Computed values

1. trigonal AlBN2 in P3m1, trigonal, neutral Al on the B site, under -1% of biaxial strain in the (0001) plane, 36-atom cell: DFT-PBEsol average outward displacement of the defect's nearest neighbors 0.205 Å, maximum displacement of a host atom from its unrelaxed position 0.207 Å
2. monoclinic ordered In0.8Ga0.2Sb0.4As0.6 in Cm, monoclinic: DFT-PBEsol mass density 5.622 g cm⁻³, avg. NN distance rNN 2.607 Å, lattice parameter a 22.63 Å, b-axis lattice constant 4.382 Å, c 6.171 Å, angle between the a and c axes of the conventional cell 105.7 degrees
3. trigonal ordered In0.75Ga0.25Se in P3m1, trigonal, neutral Ga monovacancy, 32-atom cell: PBE+D3(BJ) calculated energy of the lowest unoccupied state relative to the highest occupied state 0.000 eV, calculated widest band gap in the vicinity of the Fermi level 0.238 eV
4. tetragonal ScHF2 in P4/mmm, tetragonal, neutral interstitial Cu, 32-atom cell: DFT-PBE net magnetic moment of the simulation cell (spin only) 0.950 μ_B, largest on-site spin moment 0.090 μ_B
5. rhombohedral TiSi4C5 in R3m, rhombohedral: DFT-PBEsol V/N 10.8 Å3/atom
6. Cs2AgInCl6 double perovskite in Fm-3m: DFT-PBE (remark: doubtful: it includes the strain energy of another functional's geometry) enthalpy of formation -1.41 eV/atom
7. orthorhombic TaNb2CN2 in Immm, orthorhombic: DFT (LDA) enthalpy of formation -1.16 eV/atom
8. hexagonal ordered Cs0.5Rb0.5NiCl3 in P-6m2, hexagonal: HSEsol calculated widest band gap in the vicinity of the Fermi level 3.957 eV, calculated energy of the lowest unoccupied state relative to the highest occupied state 3.957 eV, largest on-site spin moment 1.665 μ_B
9. tetragonal Ru-Ir compound RuIr in P4/mmm, tetragonal, (110) facet, 7.7 Å film: DFT-PBE DOS within ~0.2 eV of EF 1.296 states/eV per atom
10. orthorhombic tungsten boride (WB4) in Immm, orthorhombic, under +1.5% of biaxial strain in the (001) plane: DFT-PBEsol DOS within ~0.4 eV of EF 0.109 states/eV per atom
11. monoclinic ordered In0.5Ga1.5AlAs2N in Cm, monoclinic: WC V/N 19.1 Å3/atom
12. monoclinic ordered SnGe0.5Si1.5N4 in Pm, monoclinic, neutral N monovacancy (site 7 of 8), 28-atom cell, from the pure elements: DFT-PBE ΔEf 1.12 eV
13. rhombohedral ordered CdSe0.5Te0.5 in R3m, rhombohedral, neutral Se on the Te site, 28-atom cell: DFT-PBEsol average outward displacement of the defect's nearest neighbors -0.136 Å, maximum displacement of a host atom from its unrelaxed position 0.138 Å
14. In2SbI in P63mc: PBE+D3(BJ) enthalpy of formation -0.13 eV/atom
15. orthorhombic zinc scandium gallium oxide (ZnScGaO4) in Imma, orthorhombic: DFT-PBE mass density 5.039 g cm⁻³, avg. NN distance rNN 2.027 Å, lattice parameter a 6.043 Å, b-axis lattice constant 6.179 Å, c 8.615 Å, mean bond length at the Ga site for 6-fold coordination 2.042 Å
16. orthorhombic Al2B2PN3 in Fmm2, orthorhombic: DFT-PBEsol (remark: doubtful) mh* (harmonic average over directions) 0.652 m_e
17. Hg2Zn2S3Se in P3m1, Cd substituting for Zn (site 1 of 4), 1 in 12: DFT (LDA) (remark: doubtful: it includes the strain energy of another functional's geometry) substitution energy 0.22 eV
18. orthorhombic Ta3CN2 in Imm2, orthorhombic, (010) facet, 9.0 Å film: DFT-PBEsol work function Φ 4.68 eV
19. monoclinic ordered Zr0.25Ti0.75Si in Pm, monoclinic, Hf incorporated on the Zr sublattice, 1 in 4: vdW-DF-cx DOS within ~0.4 eV of EF 0.370 states/eV per atom
20. orthorhombic indium gallium arsenide (InGa2As3) in Cmc21, orthorhombic, (010) facet, 3.5 Å film: HSE06@PBE calculated band-gap energy 2.33 eV
21. monoclinic ZnN4H8Br2 in C2/m, monoclinic, neutral N on the Br site, 30-atom cell: rSCAN net magnetic moment of the simulation cell (spin only) 2 μ_B, largest on-site spin moment 1.247 μ_B
22. orthorhombic NaBF4, (001) facet, 10.4 Å film: DFT-r2SCAN avg. NN distance rNN 1.548 Å, slab thickness d between the centres of the outermost atoms 9.017 Å, minimum interatomic distance 1.389 Å
23. trigonal tin lead silicide (Sn2Pb3Si3) in P3m1, trigonal: RPBE DOS within ~0.4 eV of EF 0.145 states/eV per atom
24. sodium niobium oxide (NaNbO3), slab model of the (10-11) surface, about 9 Å thick: DFT-PBE conduction band minimum below the vacuum level 2.59 eV